DFT results

With r²SCAN, we obtain for monoclinic PdTcO₄ [P2₁/c, #14] (in the MnPdO₄ lattice) a mean NN distance of 1.888 Å and a mean distance between the technetium site and the 6 closest atoms of 1.903 Å.
With PBEsol, we obtain for trigonal ZnCd₂Se₃ [P3m1, #156] (in the Cd₂ZnS₃ lattice) a mean NN distance of 2.439 Å and a mean distance between the selenium site and the 4 closest atoms of 2.463 Å.
With r²SCAN, we obtain for tetragonal AgCrTi₂ [P4/mmm, #123] (in the Zr₂CrAg lattice) a mean NN distance of 2.795 Å and a mean distance between the titanium site and the 13 closest atoms of 3.000 Å.
With r²SCAN, we obtain for orthorhombic Zn₄Pd₃CuBa₂ [C222, #21] (under uniaxial strain of +2% in the [100] direction, other dimensions fixed) a mean NN distance of 2.718 Å, a shortest Pd–X distance (X in the first shell) of 2.553 Å and a longest Pd–neighbour distance in the first coordination sphere of 2.584 Å.
Calculations on orthorhombic GaNiW [Cmmm, #65] (in the WNiAl lattice) with r²SCAN yield a mean NN distance of 2.525 Å and a mean distance between the gallium site and the 13 closest atoms of 2.737 Å.
With r²SCAN, we obtain for monoclinic Al₂Zn₂Ti₂Hf [C2/m, #12] (+2.25% (001) biaxial strain, out-of-plane dimension fixed) a mean NN distance of 2.681 Å, a shortest Ti–X distance (X in the first shell) of 2.821 Å and a longest Ti–neighbour distance in the first coordination sphere of 2.986 Å.
With HSE06+D3, we obtain for CBr3F3Si [C2/m] (on the lattice of CCl3F3Si) a mean NN distance of 1.729 Å and a mean first-shell distance at the Br site of 2.169 Å.
Calculations on rhombohedral LaBa₂SbO₆ [R3̄, #148] (-1.5% (0001) biaxial strain, out-of-plane dimension fixed) with PBEsol yield a mean NN distance of 2.163 Å, a shortest O–X distance (X in the first shell) of 1.992 Å and a longest O–neighbour distance in the first coordination sphere of 1.992 Å.